Si(100)-(2×1), with one H on each dimer atom versus methylated amorphous SiO2 (a model of SiOCH), with 2.8 Si-CH3 and 1.4 OH per nm², initial uptake of tricarbonyl(2,3-dimethylbutadiene)ruthenium with no inhibitor, precursor partial pressure 10 Pa / transition-state theory on rev-vdW-DF2//r2SCAN+rVV10 (no better than guessing on published processes) (remark: this method missed its lab check on sticking probabilities; first steps on ideal surfaces, not a film's selectivity; one patch of a glass that a learned potential made; the limits are for a further step that takes 1 s or no time; the slab may have a lower form; this approach missed its lab check on selectivity; uptake on SiOCH may be too low) / lower bound on log10 of the ratio of the uptake rate on H-terminated Si to that on SiOCH at 250 °C: -3.1 / lower bound on log10 of the ratio of the uptake rate on H-terminated Si to that on SiOCH at 350 °C: -2.2 / upper bound on log₁₀[r_uptake(H-terminated Si)/r_uptake(SiOCH)] at T = 250 °C: -0.7 / upper bound on log₁₀[r_uptake(H-terminated Si)/r_uptake(SiOCH)] at T = 350 °C: 0.2